Simulation summary

## rhombohedral N3TaV2 [R32, #155]
r²SCAN results
volume: 9.3 Å³ per atom